Calculated properties

formula  symmetry  theory  hyperbolic spectral bandwidth Δ(ħω) [eV]  mean imaginary part of the interband dielectric function from 800 to 2500 nm
Ac1 Ge2 Li1 Pd2  P-3m1, #164  r²SCAN  0.00  25